First-principles data

At the LAK on r2SCAN geometries level, the 12 In atoms in amorphous In-Zn oxide (In:Zn = 1:5) (defect-free, quenched sample 6) (remark: such values missed their lab check, which had only other elements; a learned potential made the glass) shows an overall mean magnitude of the ¹¹⁵In NMR quadrupolar coupling C_Q of 193 MHz, a mean abs(C_Q) of ¹¹⁵In (5 sites, In–O CN = 5) of 184 MHz and a mean abs(C_Q) of ¹¹⁵In (6 sites, In–O CN = 6) of 192 MHz. At the DD-PBE0 on HSE06 geometries level, the Li–Zn complex (Li_Ga–Zn_Ga) in GaN (charge -1, spin 1, about Cs symmetry, nucleus: Ga with 4 N at 1.92 to 1.95 Å, 1.95 Å from the atom with the most spin) shows a nuclear quadrupole coupling constant (NQCC) of gallium-69 of 12.6 MHz and a Voronoi spin population of the atom of -0.004 electrons. At the LAK on r2SCAN geometries level, an O atom (bonded to 4 In at 2.07 to 2.38 Å) in amorphous In2O3 (defect-free, quenched sample 6) (remark: such values missed their lab check; a learned potential made the glass) shows a ¹⁷O QCC (C_Q) of 2.58 MHz. According to DFT-HSE06, the Hf–H complex (Hf_Al–Hᵢ) in corundum (Al₂O₃) (charge +1, spin 1/2, about C1 symmetry, nucleus: Al with 6 O at 1.84 to 2.01 Å, 3.49 Å from the atom with the most spin) (remark: this charge is never the stable one; the isotropic part lacks core polarization) has an aluminum-27 A-tensor principal value closest to zero of 4.24 MHz, an aluminum-27 A-tensor principal value ranked second by magnitude of 4.42 MHz and an aluminum-27 A-tensor principal value with the largest magnitude of 7.39 MHz. At the DFT-HSE06 level, the H interstitial near the interfaces of a Hf₀.₅Zr₀.₅O₂/SiO₂/Si(001) gate stack (1.3 Å into the amorphous SiO2 from interface 1, the upper (001) face of Si against SiO2, bonded to 1 Si at charge +1, bonded to 1 Si at charge -1, Fermi level at the VBM of Si, against H2 molecules) (remark: one site in one model; its rebonding leaves an atom further out short of a bond; not converged with the cell's size; not checked against measurements) shows a formation energy (q = +1) of 0.86 eV. According to ωB97X-D3(BJ), the transition state of the gas-phase protolysis Hf(N(CH3)2)3Cp + HCOOH → Hf(N(CH3)2)3(HCOO) + CpH (singlet path) has a d(H–C) of the forming bond of 1.37 Å and a Mayer bond order of the forming H-C bond of 0.47. At the rev-vdW-DF2//r2SCAN+rVV10 level, the reaction Ga(CH3)2* + H* → GaCH3* + CH4(g) (elimination from an adsorbed fragment; the group's CH3 leaves with the other site's H, and its Ga atom bonds to that site) at neighbouring atoms of two dimers in one row (Si-Ga(CH3)2 and Si-H) on otherwise H-terminated Si(001)-(2×1) (2.36 nm² cell) (remark: not checked against measurements) shows a barrier height ΔE‡ of 1.75 eV and a back-reaction barrier from the surface-bound products of 1.57 eV. At the PBEsol ΔSCF on r2SCAN+rVV10 geometries level, an O atom (bonded to C; one of 2 alike) of intact adsorbed dicobalt hexacarbonyl tert-butylacetylene on bare C54-TiSi2(001) (coverage 0.64 per nm²) (remark: its lab check passed, but had no case like this; the thin slab distorts; the surface is metastable, as it has a lower form; partly dissociated, with a bond stretched by over 18%; a charge-transfer final state, so the main line may lie higher) shows an O 1s core-level binding energy (CLBE, Fermi-level reference, aligned to one measured peak) of 532.81 eV. According to RPBE+D4, Th diffusion along the coincidence interface of Ir(111) with two sheets of graphene (matched at 13:16 surface cells, rotated by 13.9°, graphene strained by -0.5% and -0.5%) (remark: the same calculation in r2SCAN missed its lab check; an idealized interface; its electronic state is unsure; its dispersion energy is unsure) has an Ea along [-101], with any defect formation energy included of 4.00 eV, an Ea along [1-21], with any defect formation energy included of 4.00 eV, an activation energy in the easiest direction minus the bulk value of -0.07 eV and a Qgb,min − Q_bulk + E_seg of -4.68 eV. According to DFT-HSE06, the Sc–H complex (Sc_Hf–Hᵢ) in baddeleyite-type HfO₂ (in its lowest form at each charge) (remark: the supercell may bias an open shell's anisotropy; not checked against measurements) has a lowest principal elastic dipole moment at charge +1 and EF = Ev (positive sign: defect expands the lattice) of -2.1 eV, a P2 (principal elastic dipole components ordered P1 ≤ P2 ≤ P3, positive = expansive), q = +1, EF = E_VBM of 1.1 eV and a most positive principal value of the elastic dipole tensor for charge state +1, Fermi level pinned at the VBM (positive for an expansive defect) of 7.2 eV. At the r2SCAN ΔSCF on r2SCAN+rVV10 geometries level, a Hf atom (in C8H25HfN4; bonded to 4 N, and to 2 O of the surface) of reacted Hf(NMe2)4 (split into C6H18HfN3 (on O) and C2H7N (with H from the slab, with no bond to the surface)) on AlN(10-10), with one OH on each top Al and one H on each top N (coverage 1.08 per nm²) (remark: its lab check passed, but had no case like this; the surface is metastable, as it has a lower form; its calibration, in a metal, may not carry over; other products may be lower; less sure for a transition metal in a compound) shows a Hf 4f7/2 BE (vs. E_vac of the adsorbate-free surface, one-point calibration to experiment) of 19.62 eV. According to RPBE + harmonic transition-state theory on rescaled r2SCAN geometries and vibrations, He migration by the interstitial mechanism in WC (P-6m2) (in the slowest direction, within the (001) plane) (remark: not checked against measurements) has a log10 diffusivity (m²/s, T = 100 °C) of -29.7, a log10 diffusivity (m²/s, T = 400 °C) of -19.3, a log10 diffusivity (m²/s, T = 800 °C) of -14.4, an activation energy for diffusion from the Arrhenius slope at 400 °C of 1.73 eV and a log₁₀[D₀/(m² s⁻¹)] at 400 °C of -6.3. According to HISS, interstitial H near the interface of Al2O3 on In-terminated InAs(001) (4.5 Å into the amorphous Al2O3 from interface 2, the lower cation-terminated (001) face of InAs against Al2O3, bonded to 1 O at charge +1, bonded to 2 Al at charge -1) (remark: one site in one model; one charge is only metastable; includes a wider rearrangement of the stack; not converged with the cell's size; its depth differs with its charge; the same calculation in HSE06 missed its lab check) has a thermodynamic charge-state transition energy (+1/-1) from the valence band top of InAs of 2.15 eV. According to RPBE, Cu substituting for Al at the Σ5 (210)[001] symmetric tilt grain boundary in CsCl-type RuAl (one solute atom per 1.19 nm²) (remark: not checked against measurements) has a minimum segregation energy over all sites, relative to a substitutional site in bulk RuAl (negative if bound) of -0.54 eV. According to r2SCAN+rVV10//rev-vdW-DF2, the reaction H2O* → OH* + H* on Ir(111) precovered with 1.9 (MeCp) per nm² (1.61 nm² cell) (remark: the same calculation in rev-vdW-DF2 missed its lab check on clean surfaces' barriers) has a forward barrier Ea,fwd, referenced to the adsorbed reactant of 0.67 eV and a reverse activation energy relative to the separately adsorbed products of 0.69 eV. According to r2SCAN+rVV10, P42/nmc tetragonal HfO₂ containing 6.25% scandium and 3.12% molybdenum on the metal sites (stress-free, one quasi-random Hf29Sc2MoO64 cell) (remark: not checked against measurements) has a bulk modulus K (VRH) of 195 GPa and a modulus of rigidity (Hill average) of 52 GPa.